Calculated properties

Compound & Space group & Case & Functional & Remark & Computed bandgap [eV] & experiment \\
\hline
CuInGe2O6 & R3 & on the lattice of CuInSn2O6 & r2SCAN+rVV10 & - & 0.00 & - \\
Cd5ZnS5Te & P3m1 & - & HSE06 & - & 0.71 & - \\
GeSc2Se4 & - & isolated sheet & HSE06 & - & 0.54 & - \\
Pb2Cd2SnSe5 & P-1 & P = 3 GPa & HSE06 & - & 0.76 & - \\
CaB4O7 & Cmcm & +3.6% biaxial strain in the (001) plane, other dimensions held & DD-r2SCANH & - & 9.99 & - \\
AlNbO4 & P21212 & +1% biaxial strain in the (100) plane & evGW0@r2SCAN & - & 4.09 & - \\
Al7AsSb6 & I-4m2 & - & mBEEF & - & 1.45 & - \\
ordered Co2Ge0.5Si0.5 & P4/mmm & - & PBEsol & - & 0.00 & - \\
Mn4CoPtNi4 & P4/m & - & rev-vdW-DF2+SOC & not the ground state & 0.00 & - \\
AgAuCdSiS4 & I-4 & - & r2SCAN0 & - & 2.64 & - \\
CsAuHgSe2 & Cmme & - & DD-RSH-CAM & - & 2.41 & - \\
RhSn2 & Fm-3m & - & BEEF-vdW & - & 0.00 & RhSn2 (C16, I4/mcm): band gap 0 eV (a metal, no gap) \\
Na2Ga2GeSn & P-6m2 & - & HSE06 & - & 0.00 & - \\
Mn4Co8ZnIn3 & Pm-3m & +0.5% (110) biaxial strain & HSE06 & - & 0.00 & - \\
LuScC3N6 & R3 & - & HSE06 & - & 4.57 & - \\
ordered Si2.5Ge1.5C & R3m & [11-20], [1-100] shear strain component = +6.75% & r2SCAN & - & 0.00 & - \\